Simulation summary

Task: estimate the ωB97X-D3(BJ) result for the product complex of the vapor-phase ligand redistribution NbBr₅ + AlH₃ → NbHBr₄ + AlH₂Br (singlet).
Answer: Br-Al MBO (additional reactant–reactant bond) 0.70 and sum of Hirshfeld atomic charges Σq over the fragment from reactant 1 0.01 e